compound; space group; system; functional; ΔE vs. ferromagnetic start [meV per Cr atom]
Cs2LiCrH6; P-3m1, no. 164; treated as non-magnetic; PBEsol; 1919